Computed values

DFT (PBEsol) run on MgGeSe3, nanosheet finished: average nearest-neighbour interatomic distance = 2.586 angstrom, thickness t measured between outermost atomic centres = 6.471 angstrom, a-axis lattice constant = 3.664 angstrom, average distance from the Mg site to its 6 nearest neighbors = 2.727 angstrom
DFT (PBE) run on monoclinic ordered In0.5Al0.5Sc2Sb3 in Cm, at the lattice parameters of InGa4AlSb6 finished: average nearest-neighbour interatomic distance = 2.956 angstrom, average distance from the Sc site to its 4 nearest neighbors = 3.016 angstrom